DFT results

[r2SCAN] orthorhombic Mg8Au3Bi2 (Cmmm, No. 65), (010) face, thickness t = 21.9 Å: electron work function = 4.42 eV
[LDA] tetragonal CoNi4 (I4/m, No. 87): near-Fermi-level density of states (DOS, window half-width ≈ 0.2 eV) = 1.367 states/eV per atom, spin polarisation in the vicinity of the Fermi level = -73.88 %, maximum site-projected spin moment = 1.647 μB
[mBJ] SnGeSe4 (P1), Te substituting for Se (site 3 of 4), 1 in 24: calculated widest gap in the density of states around E_F = 1.920 eV, calculated electronic gap between occupied and empty levels = 1.920 eV
[r2SCAN] trigonal NaBa3Ta2O9 (P-3m1, No. 164), neutral Na(Ba) defect (site 1 of 2), supercell size: 30 atoms: average outward relaxation of the first-neighbor shell around the defect = 0.012 angstrom, maximum atomic displacement in the host lattice = 0.056 angstrom
[vdW-DF3-opt1] monoclinic ZnWO4 (P21/c, No. 14), (001) face, thickness t = 10.3 Å: calculated minimum direct energy gap = 2.348 eV
[PET-OMat-S (machine-learned potential)] rhombohedral CoNi2Cu (R-3m, No. 166) (remark: without LO-TO splitting): highest Γ-point phonon frequency = 289 cm-1
[rev-vdW-DF2] Sr5Ca2 (C2/m), (110) surface, 10.6 Å film: electron work function = 2.48 eV
[r2SCAN] hexagonal Y3NiIn3Sn2 (P-62m, No. 189), (10-10) face, thickness t = 13.0 Å: electron work function = 3.53 eV
[PBEsol+DMFT] orthorhombic MnFe5PtNi (Amm2, No. 38): calculated E_g = 0.00 eV
[WC] monoclinic Au3Sn4 (C2/m, No. 12), (100) face, thickness t = 3.8 Å: calculated E_g = 0.00 eV
[r2SCAN] monoclinic WAlO4 (C2/m, No. 12), As(Al) defect, 1/8 substitution (remark: doubtful: the cells may differ in a second way, such as a distortion that only some of them made, so their differences needn't come from the stated change): a = 9.206 angstrom, unit-cell edge length b = 5.739 angstrom, c lattice constant = 4.601 angstrom, mean distance between the dopant and its 6 nearest neighbours = 2.076 angstrom, lattice volume change on a per-atom basis = 2.242 %
[r²SCAN+rVV10] Cr2Te2BrI (Pmm2): near-Fermi-level density of states (DOS, window half-width ≈ 0.2 eV) = 0.198 states/eV per atom, spin polarisation in the vicinity of the Fermi level = 66.34 %, maximum site-projected spin moment = 3.333 μB
[WC] CaMnCl6, neutral Mn-on-Cl antisite in a sheet, 32-atom cell (remark: doubtful: a label or description may not fit the structure that was computed): total spin moment per cell = 20 μB, maximum site-projected spin moment = 4.280 μB
[HSE06] orthorhombic Ba2AgAu4Sb3 (C222, No. 21), Mg(Au) defect (site 3 of 3), 1/12 substitution: near-Fermi-level density of states (DOS, window half-width ≈ 0.4 eV) = 0.250 states/eV per atom
[HSE03] tetragonal ZrS (P4/nmm, No. 129), (100) face, thickness t = 5.4 Å (remark: doubtful: the cell's symmetry or starting geometry may have kept it from a lower structure): electron work function = 3.51 eV
[r2SCAN] layered LiRhO2 (R-3m, No. 166), (11-20) face, thickness t = 6.1 Å: electron affinity = 4.34 eV
[BEEF-vdW] Cs2Rh2NiS4, film, in (110) orientation,, film thickness ~8 Å, plane indexed on the ordered lattice, Te replacing the outermost S atoms (remark: doubtful): electron work function = 3.84 eV
[LDA] monoclinic PtCu2Ag3 (Cm, No. 8): near-Fermi-level density of states (DOS, window half-width ≈ 0.4 eV) = 0.332 states/eV per atom
[PBEsol+DMFT] monoclinic Zr2VTe6 (C2/m, No. 12): largest long-lived d-shell local moment in the paramagnetic state = 1.919 μB, largest instantaneous d-electron local moment = 2.470 μB, mass enhancement m*/m = 2.665
[PBEsol] tetragonal Ir5Pt (P4/mmm, No. 123), (110) face, thickness t = 3.8 Å (remark: doubtful): near-Fermi-level density of states (DOS, window half-width ≈ 0.2 eV) = 1.760 states/eV per atom
[LDA] Mg2AgGeTe4 (I-42m), neutral Ag vacancy, 32-atom cell, from the pure elements (remark: doubtful: it includes the strain energy of another functional's geometry): E_f = 0.25 eV
[HSE06] monoclinic In5GaN4As2 (Cm, No. 8), neutral Ga(i) defect, 24-atom simulation cell, with respect to the elemental phases (remark: doubtful: it includes the strain energy of another functional's geometry): E_f = 2.83 eV
[PBEsol] Mn6Co5Pt (Immm), (001) surface, 6.1 Å film: electron work function = 4.70 eV
[HSE06] cubic MnAl (Pm-3m, No. 221), Be(Mn) defect, dopant: Be, 25%: near-Fermi-level density of states (DOS, window half-width ≈ 0.4 eV) = 0.230 states/eV per atom, spin polarisation in the vicinity of the Fermi level = -37.10 %, total spin moment per cell = 10.02 μB, maximum site-projected spin moment = 3.690 μB
[PBEsol] Ca2NH (R-3m), (11-20) surface, 14.1 Å film: electron affinity = 1.54 eV
[HSE06] monoclinic GaAl2AsSb2 (Cm, No. 8), neutral Sb(Al) defect (next to 1 As and 3 Sb), 36-atom simulation cell, with respect to the elemental phases (remark: doubtful: it includes the strain energy of another functional's geometry): E_f = 2.45 eV
[BEEF-vdW] cubic Ti6Al2C (Fm-3m, No. 225), (111) face, thickness t = 18.9 Å (remark: doubtful: it includes the strain energy of another functional's geometry): surface energy σ = 1.98 J/m²
[HSE06] orthorhombic ZnCPN (Fdd2, No. 43): mean shortest distance from P to any other atom = 1.666 angstrom
[TM] HfCoGe (Pnma), (100) surface, 16.0 Å film: near-Fermi-level density of states (DOS, window half-width ≈ 0.2 eV) = 0.712 states/eV per atom
[GW (G₀W₀@HSE06)] tetragonal MgTl2SnS4 (I-42m, No. 121): calculated widest gap in the density of states around E_F = 1.955 eV, calculated electronic gap between occupied and empty levels = 1.955 eV
[r2SCAN] monoclinic Au2HgSiSTe2Se (Cm, No. 8): hole eff. mass (directional harmonic avg.) = 0.343 m_0
[TASK] monoclinic Hf3VCo4Si4 (Pm, No. 6): near-Fermi-level density of states (DOS, window half-width ≈ 0.4 eV) = 0.615 states/eV per atom